Computed values

## the reaction Al(CH3CH(CH2)CH3)* → Al* + CH3CH(CH2)CH3* on Al3Ti(110)
non-spin-polarized r2SCAN+rVV10//rev-vdW-DF2 in VASP results
remark: the same calculation in rev-vdW-DF2 missed its lab check; these minima needn't be the lowest
forward Eb with the local minimum just ahead of the TS on the path as initial state: 1.170 eV
barrier of the reverse reaction from the nearest minimum on the product side of the transition state: 0.671 eV

## SiHOH* → OH* + SiH* on Mo(110)
non-spin-polarized r2SCAN+rVV10//rev-vdW-DF2 in VASP results
remark: the same calculation in rev-vdW-DF2 missed its lab check; these minima needn't be the lowest
forward Eb with the local minimum just ahead of the TS on the path as initial state: 0.258 eV
barrier of the reverse reaction from the nearest minimum on the product side of the transition state: 0.901 eV

## reaction Ni(cyclo[C(CHCH3)CHCHCHCH])* → Ni* + cyclo[C(CHCH3)CHCHCHCH]* on NiSi2(111)
non-spin-polarized r2SCAN+rVV10//rev-vdW-DF2 in VASP results
remark: the same calculation in rev-vdW-DF2 missed its lab check; these minima needn't be the lowest
forward Eb with the local minimum just ahead of the TS on the path as initial state: 0.067 eV
barrier of the reverse reaction from the nearest minimum on the product side of the transition state: 0.142 eV

## SiH3I(ads) → SiH3(ads) + I(ads) on TiSi(210)
non-spin-polarized r2SCAN+rVV10//rev-vdW-DF2 results
remark: the same calculation in rev-vdW-DF2 missed its lab check; these minima needn't be the lowest
forward Eb with the local minimum just ahead of the TS on the path as initial state: 0.012 eV
barrier of the reverse reaction from the nearest minimum on the product side of the transition state: 0.090 eV

## the reaction Al(Me-amd)(CH3)2* → Al(Me-amd)(CH3)* + CH3* on CoAl(110), Me-amd: N,N'-dimethylacetamidinate
non-spin-polarized r2SCAN+rVV10//rev-vdW-DF2 in VASP results
remark: the same calculation in rev-vdW-DF2 missed its lab check; these minima needn't be the lowest
forward Eb with the local minimum just ahead of the TS on the path as initial state: 0.386 eV
barrier of the reverse reaction from the nearest minimum on the product side of the transition state: 0.654 eV

## elementary step CH2C(O)CHC(O)O* + * → CH2C(O)CHCO* + O* on Cu(111)
non-spin-polarized r2SCAN+rVV10//rev-vdW-DF2 in VASP results
remark: the same calculation in rev-vdW-DF2 missed its lab check; these minima needn't be the lowest
forward Eb with the local minimum just ahead of the TS on the path as initial state: 1.308 eV
barrier of the reverse reaction from the nearest minimum on the product side of the transition state: 0.204 eV

## the reaction CNH* → NH* + C* on Al3Sc(111)
non-spin-polarized r2SCAN+rVV10//rev-vdW-DF2 results
remark: the same calculation in rev-vdW-DF2 missed its lab check; these minima needn't be the lowest
forward Eb with the local minimum just ahead of the TS on the path as initial state: 0.283 eV
barrier of the reverse reaction from the nearest minimum on the product side of the transition state: 1.135 eV

## reaction CH3C* → CH3* + C* on MnP-type RhSi(011)
non-spin-polarized r2SCAN+rVV10//rev-vdW-DF2 results
remark: the same calculation in rev-vdW-DF2 missed its lab check; these minima needn't be the lowest
forward Eb with the local minimum just ahead of the TS on the path as initial state: 1.821 eV
barrier of the reverse reaction from the nearest minimum on the product side of the transition state: 1.357 eV

## reaction SiH2F* → SiH2* + F* on tetragonal WSi2(112)
non-spin-polarized r2SCAN+rVV10//rev-vdW-DF2 in VASP results
remark: the same calculation in rev-vdW-DF2 missed its lab check; these minima needn't be the lowest
forward Eb with the local minimum just ahead of the TS on the path as initial state: 0.048 eV
barrier of the reverse reaction from the nearest minimum on the product side of the transition state: 1.139 eV

## CH3CCH(ads) → CH3CC(ads) + H(ads) on CoSi(100)
non-spin-polarized r2SCAN+rVV10//rev-vdW-DF2 results
remark: the same calculation in rev-vdW-DF2 missed its lab check; these minima needn't be the lowest
forward Eb with the local minimum just ahead of the TS on the path as initial state: 0.565 eV
barrier of the reverse reaction from the nearest minimum on the product side of the transition state: 0.111 eV

## CHCHO* → HCO* + CH* on Rh(111)
non-spin-polarized r2SCAN+rVV10//rev-vdW-DF2 in VASP results
remark: the same calculation in rev-vdW-DF2 missed its lab check; these minima needn't be the lowest
forward Eb with the local minimum just ahead of the TS on the path as initial state: 0.539 eV
barrier of the reverse reaction from the nearest minimum on the product side of the transition state: 0.876 eV

## reaction CO* → C* + O* on IrSi(011)
non-spin-polarized r2SCAN+rVV10//rev-vdW-DF2 results
remark: the same calculation in rev-vdW-DF2 missed its lab check; these minima needn't be the lowest
forward Eb with the local minimum just ahead of the TS on the path as initial state: 2.050 eV
barrier of the reverse reaction from the nearest minimum on the product side of the transition state: 0.316 eV

## the reaction SiClCH3* → SiCH3* + Cl* on NiSi(111)
non-spin-polarized r2SCAN+rVV10//rev-vdW-DF2 results
remark: the same calculation in rev-vdW-DF2 missed its lab check; these minima needn't be the lowest
forward Eb with the local minimum just ahead of the TS on the path as initial state: -0.002 eV
barrier of the reverse reaction from the nearest minimum on the product side of the transition state: 0.983 eV

## the reaction CH3CH2CHC* → CH3CHCHC* + H* on θ-CuAl2(001)
non-spin-polarized r2SCAN+rVV10//rev-vdW-DF2 results
remark: the same calculation in rev-vdW-DF2 missed its lab check; these minima needn't be the lowest
forward Eb with the local minimum just ahead of the TS on the path as initial state: 0.975 eV
barrier of the reverse reaction from the nearest minimum on the product side of the transition state: 0.447 eV

## CHCC* → CH* + C2* on W(110)
non-spin-polarized r2SCAN+rVV10//rev-vdW-DF2 in VASP results
remark: the same calculation in rev-vdW-DF2 missed its lab check; these minima needn't be the lowest
forward Eb with the local minimum just ahead of the TS on the path as initial state: 0.336 eV
barrier of the reverse reaction from the nearest minimum on the product side of the transition state: 1.132 eV

## the reaction RhCl(CO)* → RhCl* + CO* on RhAl(110)
non-spin-polarized r2SCAN+rVV10//rev-vdW-DF2 results
remark: the same calculation in rev-vdW-DF2 missed its lab check; these minima needn't be the lowest
forward Eb with the local minimum just ahead of the TS on the path as initial state: 0.843 eV
barrier of the reverse reaction from the nearest minimum on the product side of the transition state: 0.211 eV

## the reaction cyclo[C(CHCH)CH(O)CHCHCHCH]* → cyclo[C(CHC)CH(O)CHCHCHCH]* + H* on Ru(10-11)
non-spin-polarized r2SCAN+rVV10//rev-vdW-DF2 in VASP results
remark: the same calculation in rev-vdW-DF2 missed its lab check; these minima needn't be the lowest
forward Eb with the local minimum just ahead of the TS on the path as initial state: 0.448 eV
barrier of the reverse reaction from the nearest minimum on the product side of the transition state: 0.792 eV

## the reaction SiHF* → SiF* + H* on ZrSi2(021)
non-spin-polarized r2SCAN+rVV10//rev-vdW-DF2 in VASP results
remark: the same calculation in rev-vdW-DF2 missed its lab check; these minima needn't be the lowest
forward Eb with the local minimum just ahead of the TS on the path as initial state: 0.005 eV
barrier of the reverse reaction from the nearest minimum on the product side of the transition state: 0.043 eV

## the reaction NH3* → NH2* + H* on Ir(211)
non-spin-polarized r2SCAN+rVV10//rev-vdW-DF2 in VASP results
remark: the same calculation in rev-vdW-DF2 missed its lab check; these minima needn't be the lowest
forward Eb with the local minimum just ahead of the TS on the path as initial state: 0.897 eV
barrier of the reverse reaction from the nearest minimum on the product side of the transition state: 1.569 eV

## reaction Ni(tmeda)* → Ni* + tmeda* on δ-Ni2Si(100), tmeda: tetramethylethylenediamine
non-spin-polarized r2SCAN+rVV10//rev-vdW-DF2 in VASP results
remark: the same calculation in rev-vdW-DF2 missed its lab check; these minima needn't be the lowest
forward Eb with the local minimum just ahead of the TS on the path as initial state: 1.016 eV
barrier of the reverse reaction from the nearest minimum on the product side of the transition state: 0.895 eV

## the reaction SiIN(CH3)2* → SiN(CH3)2* + I* on C49-TiSi2(021)
non-spin-polarized r2SCAN+rVV10//rev-vdW-DF2 in VASP results
remark: the same calculation in rev-vdW-DF2 missed its lab check; these minima needn't be the lowest
forward Eb with the local minimum just ahead of the TS on the path as initial state: 0.158 eV
barrier of the reverse reaction from the nearest minimum on the product side of the transition state: 0.462 eV

## the reaction HCN* → CH* + N* on PtSi(011)
non-spin-polarized r2SCAN+rVV10//rev-vdW-DF2 in VASP results
remark: the same calculation in rev-vdW-DF2 missed its lab check; these minima needn't be the lowest
forward Eb with the local minimum just ahead of the TS on the path as initial state: 0.686 eV
barrier of the reverse reaction from the nearest minimum on the product side of the transition state: 1.102 eV

## CH2CHCHC(ads) → CHCHCHC(ads) + H(ads) on NbSi2(10-12)
non-spin-polarized r2SCAN+rVV10//rev-vdW-DF2 results
remark: the same calculation in rev-vdW-DF2 missed its lab check; these minima needn't be the lowest
forward Eb with the local minimum just ahead of the TS on the path as initial state: 0.699 eV
barrier of the reverse reaction from the nearest minimum on the product side of the transition state: 0.969 eV

## SiHN(CH3)2_ad → N(CH3)2_ad + SiH_ad step on the HfSi(210) slab
non-spin-polarized r2SCAN+rVV10//rev-vdW-DF2 results
remark: the same calculation in rev-vdW-DF2 missed its lab check; these minima needn't be the lowest
forward Eb with the local minimum just ahead of the TS on the path as initial state: 0.539 eV
barrier of the reverse reaction from the nearest minimum on the product side of the transition state: 0.163 eV

## reaction MoCl* + H* → Mo* + HCl* on hexagonal MoSi2(10-11)
non-spin-polarized r2SCAN+rVV10//rev-vdW-DF2 in VASP results
remark: the same calculation in rev-vdW-DF2 missed its lab check; these minima needn't be the lowest
forward Eb with the local minimum just ahead of the TS on the path as initial state: 2.286 eV
barrier of the reverse reaction from the nearest minimum on the product side of the transition state: 0.012 eV

## the reaction N(CH3)3* → CH3N(CH2)CH3* + H* on IrAl(110)
non-spin-polarized r2SCAN+rVV10//rev-vdW-DF2 in VASP results
remark: the same calculation in rev-vdW-DF2 missed its lab check; these minima needn't be the lowest
forward Eb with the local minimum just ahead of the TS on the path as initial state: 0.330 eV
barrier of the reverse reaction from the nearest minimum on the product side of the transition state: 0.374 eV

## reaction CH3NH* → CH2NH* + H* on CsCl-type RuSi(110)
non-spin-polarized r2SCAN+rVV10//rev-vdW-DF2 results
remark: the same calculation in rev-vdW-DF2 missed its lab check; these minima needn't be the lowest
forward Eb with the local minimum just ahead of the TS on the path as initial state: 0.875 eV
barrier of the reverse reaction from the nearest minimum on the product side of the transition state: 0.250 eV

## Ta(CH3O)2_ad → Ta(CH3O)_ad + CH3O_ad step on the Al3Ta(110) slab
non-spin-polarized r2SCAN+rVV10//rev-vdW-DF2 in VASP results
remark: the same calculation in rev-vdW-DF2 missed its lab check; these minima needn't be the lowest
forward Eb with the local minimum just ahead of the TS on the path as initial state: 0.075 eV
barrier of the reverse reaction from the nearest minimum on the product side of the transition state: 0.112 eV

## reaction MoH(Cp)* → Mo(Cp)* + H* on β-Mo2N(001)
non-spin-polarized r2SCAN+rVV10//rev-vdW-DF2 results
remark: the same calculation in rev-vdW-DF2 missed its lab check; these minima needn't be the lowest
forward Eb with the local minimum just ahead of the TS on the path as initial state: 0.476 eV
barrier of the reverse reaction from the nearest minimum on the product side of the transition state: 0.188 eV

## reaction NH3* + O* → NH2* + OH* on RuAl(100)
non-spin-polarized r2SCAN+rVV10//rev-vdW-DF2 in VASP results
remark: the same calculation in rev-vdW-DF2 missed its lab check; these minima needn't be the lowest
forward Eb with the local minimum just ahead of the TS on the path as initial state: 0.187 eV
barrier of the reverse reaction from the nearest minimum on the product side of the transition state: 0.097 eV

## reaction C2H2* → 2 CH* on TaSi2(10-12)
non-spin-polarized r2SCAN+rVV10//rev-vdW-DF2 in VASP results
remark: the same calculation in rev-vdW-DF2 missed its lab check; these minima needn't be the lowest
forward Eb with the local minimum just ahead of the TS on the path as initial state: 0.716 eV
barrier of the reverse reaction from the nearest minimum on the product side of the transition state: 1.137 eV

## Ti(NH2)Br_ad → TiBr_ad + NH2_ad step on the TiN(100) slab
non-spin-polarized r2SCAN+rVV10//rev-vdW-DF2 in VASP results
remark: the same calculation in rev-vdW-DF2 missed its lab check; these minima needn't be the lowest
forward Eb with the local minimum just ahead of the TS on the path as initial state: 2.034 eV
barrier of the reverse reaction from the nearest minimum on the product side of the transition state: 0.008 eV